DFT results

Q: What does PBEsol+DMFT give for L21 AlCo<sub>2</sub>Mn?
A: The largest lasting moment of a d shell in the paramagnet is 3.189 μB and the largest instantaneous moment of a d shell is 3.422 μB.